Calculated properties

crystal  symmetry  case  theory  remark  result
Pb5SSe4  C2/m, #12  -1% biaxial strain in the (001) plane  r2SCAN  -  average volume per atom 28.5 Å³ per atom
Rh-Au compound Rh8Au  I4/mmm, #139  -  WC  doubtful: it includes the strain energy of another functional's geometry  ΔH_f 0.08 eV per atom